[DFT-PBEsol] (010)-oriented FeSr2O3 surface (Immm), thickness t = 7.6 Å: work function = 2.11 eV
[DFT-HSE06] Nb3CaO8 (P1), zirconium at the niobium position (Zr_Nb) (site 3 of 3), site fraction 1/9: substitution energy = -3.36 eV
[DFT-HSE06] Ge11Si (Pm), neutral germanium vacancy (V_Ge) (site 3 of 11), 48-atom simulation cell, Si-rich chemical potentials (remark: doubtful: it includes the strain energy of another functional's geometry): defect formation energy = 3.28 eV
[r2SCAN+D3(BJ)] Sc4AsSb3 (Cmmm), Sn substituting for Sb (site 2 of 2), 1 in 12: density of states within about 0.4 eV of the Fermi level = 0.194 states/eV per atom
[LAK] AlB2P3 (P3m1): theoretical widest gap near the Fermi level = 0.652 eV, theoretical gap between filled and empty levels = 0.652 eV
[OFR2] Al4GaP2As3 (Cm), germanium at the aluminum position (Ge_Al) (site 3 of 4), site fraction 1/12 (remark: doubtful: it includes the strain energy of another functional's geometry): substitution energy = 2.06 eV
[PBEsol+DMFT] Cr2Ag2SiS6 (C2/m), iodine at the sulfur position (I_S) (3-fold site), site fraction 1/18 (remark: not the ground state): largest lasting moment of a d shell in the paramagnet = 3.484 μB, largest instantaneous moment of a d shell = 3.659 μB
[BEEF-vdW] BiSn2Pd9 (P4/mmm), zinc at the tin position (Zn_Sn), site fraction 1/4 (remark: doubtful: the average over energy may be far from the value at the Fermi level itself, and can even change the other way): density of states within about 0.4 eV of the Fermi level = 0.494 states/eV per atom
[SCAN] InGaZnO4 (Cm): theoretical band gap = 1.63 eV; vs measured: InGaZnO4 (R-3m): band gap = 3.5 eV (single crystal)
[DFT-r2SCAN] Ru5IrTa2Si4 (I4/mmm): energy of formation = -0.58 eV/atom
[DFT-PBEsol] (11-20)-oriented CoCuS2 surface (R-3m), thickness t = 5.0 Å: surface energy = 0.83 J/m2
[DD-r2SCANH] Sr2SeI2 (C2/m): theoretical band gap = 4.84 eV
[DFT-PBEsol] MnZnAsO (P4mm), neutral native arsenic interstitial (As_i), 32-site supercell (remark: doubtful): density of states within about 0.4 eV of the Fermi level = 0.341 states/eV per atom
[HISS] GaZnPdIr2FeTi2 (I212121): density of states within about 0.4 eV of the Fermi level = 0.278 states/eV per atom, spin polarisation near the Fermi level = 24.93 %, largest spin moment on one atom = 2.703 μB
[DFT-r2SCAN] Ag25Ge2 (I4/mmm), pair in the middle configuration: shortest distance between the two Ge atoms = 4.127 Å
[TM] Mo2TiWSe7S (P1), pair in the middle configuration: density of states within about 0.4 eV of the Fermi level = 0.349 states/eV per atom